DFT results

Q: What does PBEsol give for the point defect Ga_La⁰ in trigonal Ga3CoLa3Ge2 in P31m (calculated in a cell of 27 atoms)?
A: The density of states within about 0.4 eV of the Fermi level is 0.506 states/eV per atom, the net spin moment of the cell is 0.000 μB and the largest spin moment on one atom is 0.000 μB.

Q: What does optB88-vdW give for tetragonal Pt12ScMg3 in P4/mmm?
A: The density of states within about 0.4 eV of the Fermi level is 0.767 states/eV per atom.

Q: What does PBEsol give for the point defect V_Sn⁰ (site 1 of 2) in monoclinic HgSn2Pb3Te6 in Pm (calculated in a cell of 24 atoms)?
A: The density of states within about 0.4 eV of the Fermi level is 0.418 states/eV per atom.

Task: estimate the TM result for the point defect Sr_Nb in cubic Laves phase Cr2Nb (1 of 8 replaced).
Answer: density of states within about 0.4 eV of the Fermi level 1.012 states/eV per atom

Q: What does optB88-vdW give for Zr2Ru3In in P4/mmm?
A: The density of states within about 0.4 eV of the Fermi level is 0.419 states/eV per atom.

Q: What does LDA give for HfZr3TiN5 in I4mm?
A: The density of states within about 0.4 eV of the Fermi level is 0.367 states/eV per atom.

Q: What does HSE06 give for Al substituting for Si in La2Ru2GeSi in P4mm (1 in 4)?
A: The density of states within about 0.4 eV of the Fermi level is 0.587 states/eV per atom.

Q: What does EV93 give for monoclinic Co4Hf2ScSi4 in C2/m?
A: The density of states within about 0.4 eV of the Fermi level is 0.639 states/eV per atom.

Task: estimate the r2SCAN result for C substituting for B in Pd5Cu5B2 in F-43m (1 in 4).
Answer: density of states within about 0.4 eV of the Fermi level 0.298 states/eV per atom

Task: estimate the HSE06 result for orthorhombic Ru6NbTa2Ti3 in Fmm2.
Answer: density of states within about 0.4 eV of the Fermi level 0.686 states/eV per atom

Q: What does rev-vdW-DF2 give for the point defect Hf_Sb in famatinite (Cu3SbS4) (1 of 4 replaced)?
A: The density of states within about 0.4 eV of the Fermi level is 0.400 states/eV per atom.

Task: estimate the SOGGA11 result for the point defect V_Si⁰ (site 5 of 5) in monoclinic Ge6Si5C3 in Cm (calculated in a cell of 28 atoms).
Answer: density of states within about 0.4 eV of the Fermi level 0.162 states/eV per atom

Q: What does optPBE-vdW give for tetragonal Cu2NiPt in P4/mmm?
A: The density of states within about 0.4 eV of the Fermi level is 1.337 states/eV per atom and the largest spin moment on one atom is 0.000 μB.

Task: estimate the MS-B86bl result for the point defect Sn_Bi in trigonal Bi2PdZr6 in P31m (1 of 6 replaced).
Answer: density of states within about 0.4 eV of the Fermi level 0.786 states/eV per atom

Task: estimate the rVV10 result for the point defect Zr_Nb in 1T-niobium diselenide in P-3m1 (Zr doping level: 25%).
Answer: density of states within about 0.4 eV of the Fermi level 0.579 states/eV per atom

Q: What does HSE12s give for P substituting for Se (site 3 of 5) in NbW3Se5Te3 in P3m1 (1 in 15)?
A: The density of states within about 0.4 eV of the Fermi level is 0.316 states/eV per atom.

Q: What does r2SCAN give for the point defect Sb_Pt in L12 PtFe3 in Pm-3m (1 of 8 replaced)?
A: The density of states within about 0.4 eV of the Fermi level is 0.825 states/eV per atom, the spin polarisation near the Fermi level is -68.54 % and the largest spin moment on one atom is 2.928 μB.

Q: What does PBEsol give for the point defect Ga_Zn in tetragonal Ni2ZnSe4 in I4_1/amd (1 of 4 replaced)?
A: The density of states within about 0.4 eV of the Fermi level is 0.589 states/eV per atom.

Q: What does PBEsol give for orthorhombic Cr3V13 in Amm2?
A: The density of states within about 0.4 eV of the Fermi level is 1.399 states/eV per atom.

Task: estimate the r2SCAN result for the point defect Cd_Ga (site 1 of 3) in orthorhombic Ga4Pd3IrCa2 in C222 (1 of 12 replaced).
Answer: density of states within about 0.4 eV of the Fermi level 0.398 states/eV per atom

Task: estimate the LDA result for tetragonal Mo3Ta2 in P4/mmm.
Answer: density of states within about 0.4 eV of the Fermi level 0.622 states/eV per atom

Task: estimate the r2SCAN result for Hg substituting for In in MgHf4InC2 in P-6m2 (1 in 4).
Answer: density of states within about 0.4 eV of the Fermi level 0.464 states/eV per atom

Task: estimate the vdW-DF-cx result for FeNiAl2 in P4/mmm.
Answer: density of states within about 0.4 eV of the Fermi level 0.637 states/eV per atom

Q: What does HSE06+D3(BJ) give for the point defect P_Se (site 2 of 2) in trigonal Zr3S3Se2Te in P3m1 (P doping level: 12.5%)?
A: The density of states within about 0.4 eV of the Fermi level is 0.087 states/eV per atom.